First-principles data

Task: estimate the DFT (r2SCAN) result for Ti3C2Sb in P6_3/mmc.
Answer: magnetic moment 0.0 μ_B/atom

Task: estimate the r2SCAN+rVV10 result for CuNbF8 in P21/c.
Answer: magnetic moment 0.0 μ_B/atom

Task: estimate the r2SCAN+U result for barium nickel iridium oxide (Ba2NiIrO6) in P3m1.
Answer: magnetic moment 0.1 μ_B/atom

Task: estimate the DFT (r2SCAN) result for cesium lanthanum iridium germanide (CsLaIr4Ge4) in P4/nmm.
Answer: magnetic moment 0.0 μ_B/atom

Q: What does r2SCAN+rVV10 give for Hg(HF2)F·H2O in P2_1/m?
A: The magnetic moment is 0.0 μ_B/atom.

Task: estimate the r2SCAN+rVV10 result for Al4La7RbSi4As2Te2 in R-3m.
Answer: magnetic moment 0.0 μ_B/atom

Q: What does DFT (r2SCAN) give for Ni2Hf7O12 in I-4m2?
A: The magnetic moment is 0.0 μ_B/atom.

Task: estimate the DFT (r2SCAN) result for lead cadmium sulfide (PbCd2S3) in P-3m1.
Answer: magnetic moment 0.0 μ_B/atom

Task: estimate the DFT (r2SCAN) result for strontium copper protactinium oxide (Sr2CuPaO6) in P2_1/c.
Answer: magnetic moment 0.0 μ_B/atom

Task: estimate the DFT (r2SCAN) result for ThSi2N4 in Pnma.
Answer: magnetic moment 0.0 μ_B/atom

Task: estimate the DFT (r2SCAN) result for Al2Si2O7 in C2/m.
Answer: magnetic moment 0.0 μ_B/atom

Q: What does DFT (PBEsol) give for titanium niobium tin oxide (Ti5Nb3SnO) in C222_1?
A: The magnetic moment is 0.0 μ_B/atom.

Q: What does r2SCAN+rVV10 give for calcium palladium tin oxide (Ca3PdSnO6) in C2/c?
A: The magnetic moment is 0.0 μ_B/atom.

Task: estimate the DFT (r2SCAN) result for Y4SiTe3 in P2/c.
Answer: magnetic moment 0.0 μ_B/atom

Task: estimate the DFT (r2SCAN) result for iron cobalt gallium germanide (FeCoGaGe) in F-43m.
Answer: magnetic moment 0.0 μ_B/atom

Task: estimate the DFT (r2SCAN) result for the Ta-Pt-Al compound TaPtAl in Imma.
Answer: magnetic moment 0.0 μ_B/atom